DFT results

WC run on Na5PS (P4/mmm, No. 123) finished: computed band gap = 0.6 eV
HISS run on Al3Ag (C2/c, No. 15), with the lattice vectors of CuAl3 finished: computed band gap = 0.0 eV